1. TbNi2In (space group Pmma): r2SCAN, from the Fermi surface mean free-carrier plasma frequency ωpl 3.99 eV